Calculated properties

formula  symmetry  system  theory  result
antiperovskite Y3InC  -  (110) plane strained biaxially by +2.4%, remaining dimensions unchanged  DFT (r2SCAN)  average nearest-neighbor distance 2.693 angstrom; shortest In–neighbor distance in the first coordination shell 3.478 angstrom; longest In bond length in the first coordination shell 3.562 angstrom
Fe3Ag2Co3Ga2  P4mm  on the lattice of Fe3Rh2Co3Ga2  DFT-PBE  average nearest-neighbor distance 2.496 angstrom; average Ag-site bond length (14 nearest neighbors) 2.826 angstrom
3R beta-indium(III) selenide  -  (0001) plane strained biaxially by +3%, remaining dimensions unchanged  PBE+D3(BJ)  average nearest-neighbor distance 2.754 angstrom; shortest Se–neighbor distance in the first coordination shell 2.694 angstrom; longest Se bond length in the first coordination shell 2.993 angstrom
GeSi3O8  No. 143  (10-10) plane strained biaxially by +2%, remaining dimensions unchanged  DFT-PBE  average nearest-neighbor distance 1.652 angstrom; shortest O–neighbor distance in the first coordination shell 1.635 angstrom; longest O bond length in the first coordination shell 1.771 angstrom
indium monotelluride  -  free-standing 2D crystal  DFT-PBEsol  average nearest-neighbor distance 2.810 angstrom; separation of the outermost nuclei along the surface normal 3.727 angstrom; a-axis lattice constant 4.288 angstrom; cell parameter along the b axis 11.30 angstrom; average Te-site bond length (3 nearest neighbors) 2.862 angstrom
MgZnO2  P3m1  +1.6% biaxial strain in the (0001) plane, other dimensions held  DFT-PBE  average nearest-neighbor distance 2.018 angstrom; shortest Zn–neighbor distance in the first coordination shell 2.025 angstrom; longest Zn bond length in the first coordination shell 2.039 angstrom
Ag2In2GeS6  No. 9  [010]–[001] shear strain: +3.38%  DFT-PBEsol  average nearest-neighbor distance 2.367 angstrom; shortest Ge–neighbor distance in the first coordination shell 2.201 angstrom; longest Ge bond length in the first coordination shell 2.224 angstrom
MgHg3S3Se  Pm  +2% biaxial strain in the (001) plane, other dimensions held  DFT-PBE  average nearest-neighbor distance 2.590 angstrom; shortest Hg–neighbor distance in the first coordination shell 2.609 angstrom; longest Hg bond length in the first coordination shell 2.709 angstrom
Zn6SeTe5  No. 156  +2% strain along [1-100], no Poisson relaxation  DFT-PBEsol  average nearest-neighbor distance 2.594 angstrom; shortest Te–neighbor distance in the first coordination shell 2.626 angstrom; longest Te bond length in the first coordination shell 2.647 angstrom
Mg5ZnO6  No. 10  [001]–[100] shear strain: +0.75%  DFT-PBE  average nearest-neighbor distance 2.121 angstrom; shortest Mg–neighbor distance in the first coordination shell 2.109 angstrom; longest Mg bond length in the first coordination shell 2.144 angstrom
Pt3TeSe5  Cm  +1.6% biaxial strain in the (010) plane, other dimensions held  PBE+D3(BJ)  average nearest-neighbor distance 2.556 angstrom; shortest Te–neighbor distance in the first coordination shell 2.646 angstrom; longest Te bond length in the first coordination shell 2.671 angstrom
ZrW3Si4  Pmm2  +1% uniaxial strain along [010], other dimensions held  DFT-PBEsol  average nearest-neighbor distance 2.559 angstrom; shortest W–neighbor distance in the first coordination shell 2.497 angstrom; longest W bond length in the first coordination shell 2.674 angstrom